Calculated properties

Au1 Cu1 O1 in Cmme, no. 67, on the lattice of InCuO by LDA => density of states within about 0.4 eV of the Fermi level 0.271 states/eV per atom
C1 Hf4 N3 in C2/m, no. 12, started as C2/m (form 2) by LDA => density of states within about 0.4 eV of the Fermi level 0.249 states/eV per atom
Ag9 In1 Sn2 in P2, no. 3 by PBE => density of states within about 0.4 eV of the Fermi level 0.285 states/eV per atom
VCoSi in Pnma by r2SCAN => density of states within about 0.4 eV of the Fermi level 0.673 states/eV per atom
P1 Pd3 in Pnma, no. 62 by LDA => density of states within about 0.4 eV of the Fermi level 0.388 states/eV per atom
S5 Sn2 Te3 Ti2 in Pm, no. 6, +1.2% biaxial strain in the (001) plane by LDA => density of states within about 0.4 eV of the Fermi level 0.388 states/eV per atom
Ba1 O9 Sr2 Ta3 in Cmmm, no. 65 by PBEsol => density of states within about 0.4 eV of the Fermi level 0.233 states/eV per atom
orthorhombic TiNiSi, -1.5% uniaxial strain along [010] by BLYP => density of states within about 0.4 eV of the Fermi level 0.544 states/eV per atom
Ir4Ni4Ge3Si5 in Pm, +1.8% shear strain between [100] and [001] by PBEsol => density of states within about 0.4 eV of the Fermi level 0.336 states/eV per atom, energy relative to the unstrained cell 1.582 meV/atom, shear stress 2.130 GPa
VWN2 in P-6m2 by r2SCAN => density of states within about 0.4 eV of the Fermi level 0.345 states/eV per atom
Cu1 Fe6 Sn4 in R-3m, no. 166 by r2SCAN => density of states within about 0.4 eV of the Fermi level 0.458 states/eV per atom, spin polarisation near the Fermi level -23.73 %, largest spin moment on one atom 2.534 μB
Ta4O5S5 in P-1 by r2SCAN => density of states within about 0.4 eV of the Fermi level 0.161 states/eV per atom
C3 Ge3 Si5 Sn1 in Pm, no. 6 by r2SCAN => density of states within about 0.4 eV of the Fermi level 0.206 states/eV per atom
Nb2 S7 Se1 W2 in Pm, no. 6 by PBE+D3(BJ) => density of states within about 0.4 eV of the Fermi level 0.445 states/eV per atom
Mo1 Se8 Ta1 W2 in Pmm2, no. 25 by LDA => density of states within about 0.4 eV of the Fermi level 0.337 states/eV per atom
Al1 Bi1 Mg14 in P-6m2, no. 187 by PBE => density of states within about 0.4 eV of the Fermi level 0.418 states/eV per atom